DFT results

Formula & System & Functional & Remark & Result \\
\hline
single F-for-O substitution in amorphous-phase InGaZnO$_4$ & on a threefold O site with Ga (1.85, 1.86 Å) and Zn (2.11 Å) neighbors in the defect-free host, Fermi energy at the conduction band edge, with respect to ½F$_2$ and ½O$_2$ & HSE06 (relaxed in HSE06) & a learned potential made the glass; not checked against measurements; one site in one model & formation energy (charge +1) -1.00 eV \\
Ge & $\mathrm{Sn_{Ge}}$–$\mathrm{Si_{Ge}}$ center, at the measured lattice, charge 0, atom: Sn with 1 Si at 2.55 Å and 3 Ge at 2.58 Å, part of the defect & PBEsol ΔSCF on r2SCAN geometries & such values missed their lab check, which had only other elements; one k-point can split like atoms by about 0.3 eV & core-level Sn 3d binding-energy shift (relative to Sn on Ge's site at charge 0) 0.00 eV \\
isolated neutral Na–Si diatomic system & state: lowest found, energy reference: free atoms & scalar-relativistic Hartree-Fock & not checked against measurements & interaction energy (0.35 Å apart) 1027.2 eV; interaction energy (0.4 Å apart) 742.9 eV; interaction energy (0.45 Å apart) 560.2 eV; interaction energy (0.5 Å apart) 439.4 eV; interaction energy (0.6 Å apart) 277.0 eV; interaction energy (0.7 Å apart) 160.9 eV \\
an isolated pair of neutral Na and Bi atoms & lowest electronic state found & scalar-relativistic r2SCAN & - & energy of the next electron configuration found above the lowest (2.4 Å apart) 0.45 eV; energy of the next electron configuration found above the lowest (2.6 Å apart) 0.62 eV \\